Formula  Symmetry  Case  observed  Method  Remark  Result
fluorite-type Al2Cu  Fm-3m  (110) face, film 16.4 angstroms in thickness  -  DFT-PBE  -  surface energy 1.26 J/m²
TiTaSiGe  Pmmn  (100) face, film 7.2 angstroms in thickness  -  DFT-r2SCAN  -  work function 4.02 eV
Al3As3N8  Pm  neutral interstitial H atom (H_i), supercell size: 28 atoms  -  PBE+D3(BJ)  -  density of states within about 0.4 eV of the Fermi level 0.081 states/eV per atom
lithium niobite  P6_3/mmc  (11-20) face, film 7.2 angstroms in thickness  -  DFT (LDA)  -  ionization potential 3.29 eV
In3Al2P5  Cm  -  -  DFT-PBEsol  -  volume 23.3 Å³ per atom
titanium dioxide-II  Pbcn  (001) face, film 9.9 angstroms in thickness  TiO2 (phase not stated): electron affinity = 4.1 eV (from conduction band minimum versus vacuum)  DFT-PBE  -  electron affinity 4.47 eV
aluminum arsenide  -  (110) face, film 18.1 angstroms in thickness  AlAs (F-43m): ionisation energy = 6 eV  PBE+D3  -  ionization potential 5.32 eV
zirconium cobalt germanide Zr4Co7Ge6  Im-3m  Hf incorporated on the Zr sublattice (Hf_Zr), with 25% hafnium  -  DFT-PBE  -  lattice constant a 7.874 Å; mean distance from the doped site to its 12 nearest neighbours 2.806 Å; change in volume per atom -0.276 %
Fe3Pt2Pd3Ni4  P2/m  -  -  DFT-PBEsol  -  density of states within about 0.4 eV of the Fermi level 0.916 states/eV per atom; spin polarisation near the Fermi level -51.70 %; largest spin moment on one atom 3.094 μB
silver copper aluminum oxide AgCuAl2O4  P-6m2  -  -  vdW-DF-cx  without LO-TO splitting  top optical phonon 811 cm⁻¹
NbWS2Se2  P-6m2  Bi incorporated on the W sublattice (Bi_W), 1-in-4 replacement  -  GFN1-xTB (tight binding)  doubtful: it relaxed to a cell whose proportions differ from the given one's by over 8%  density of states within about 0.4 eV of the Fermi level 0.673 states/eV per atom
tungsten molybdenum nitride WMoN2  P3m1  C incorporated on the N sublattice (C_N) (next to 1 Mo and 3 W), 1-in-18 replacement  -  r2SCAN+SOC  -  density of states within about 0.4 eV of the Fermi level 0.627 states/eV per atom
Hg2Zn3S2Se3  Cm  neutral Se monovacancy (V_Se) (next to 1 Hg and 3 Zn), 30-atom cell, chemical potentials of the pure elements  -  DFT-r2SCAN  doubtful: it includes the strain energy of another functional's geometry  defect formation energy 2.17 eV
InGaNAs  R3m  neutral Ga-on-As antisite (Ga_As), supercell size: 28 atoms  -  optB88-vdW  -  density of states within about 0.4 eV of the Fermi level 0.149 states/eV per atom
WHfSTe3  P3m1  -  -  optB88-vdW  -  density of states within about 0.4 eV of the Fermi level 0.398 states/eV per atom
aluminum gallium phosphide AlGa2P3  Cmc2_1  -  -  GFN1-xTB (tight binding)  -  energy of mixing from GaP and AlP in the P63mc structure -42.12 meV/atom
titanium vanadium oxide TiVO4  Cmmm  (100) face, film 6.5 angstroms in thickness  -  DFT-PBE  -  largest spin moment on one atom 0.713 μB
marcasite-type nickel diantimonide  -  (001) face, film 9.7 angstroms in thickness  -  r2SCAN+rVV10  -  density of states within about 0.2 eV of the Fermi level 0.490 states/eV per atom
intermetallic AuGa  Pnma  Si incorporated on the Ga sublattice (Si_Ga), with 25% silicon  -  WC  doubtful: the k-mesh, or the interpolation on it, may be too coarse  density of states within about 0.4 eV of the Fermi level 0.266 states/eV per atom
titanium iron chloride TiFeCl6  R3  -  -  HSEsol  -  net moment 0.50 μB per atom
SrCaSTe  R3m  -  -  DFT-PBE  -  volume 30.1 Å³ per atom
Nb2Mo3  I4/mmm  (110) surface, 4.5 Å film  -  DFT-PBEsol  -  work function 4.42 eV
Al7InN8  P3m1  -  -  MACE-MPA-0+D3(BJ) (machine-learned potential)  -  volume 11.0 Å³ per atom
intermetallic CoAg  R-3m  (11-20) face, film 8.0 angstroms in thickness  -  DFT-PBEsol  -  density of states within about 0.2 eV of the Fermi level 1.146 states/eV per atom; spin polarisation near the Fermi level -67.85 %; largest spin moment on one atom 1.818 μB